First-principles data

1. a Si dangling bond (backed by three C) with added SH near the interface of SiO2 on the polar faces of 4H-SiC (model 3), 0.7 Å into the 4H-SiC from interface 1, the Si face, (0001), of 4H-SiC against SiO2: DFT (r2SCAN) (remark: one site in one model; one charge is only metastable; a lower structure may be missing; the passivant also bonds to other atoms; its rebonding leaves an atom further out short of a bond; its depth differs with its charge; the same calculation in HSE06 missed its lab check) position of the +2/0 charge transition level relative to the valence-band maximum of 4H-SiC -0.68 eV